Calculated properties

formula, symmetry, functional, shear modulus [GPa], Young's modulus [GPa]
Ga3AsTe3, Cm, r²SCAN+rVV10, 27, 67
NbPdSi, Pnma, DFT-r2SCAN, 89, 234
RaTaS3, P63/mmc, r²SCAN+rVV10, 23, 61
InSnSe, R-3m, r²SCAN+rVV10, 15, 38
Rb3NaPb4, Cmcm, r²SCAN+rVV10, 7, 18
Zr4C3N, R-3m, DFT-r2SCAN, 181, 432
Er2PdGa3, Cm, DFT-r2SCAN, 51, 129
Cr2P5O16, P2/c, DFT-r2SCAN, 44, 101